Within hybrid DFT (HSE06), tetragonal magnesium germanium diphosphide (MgGeP2) (I-42d) is found to have a calculated band gap of 2.12 eV. As measured, MgGeP2 (sphalerite, F-43m) has a band gap of 2.0 eV.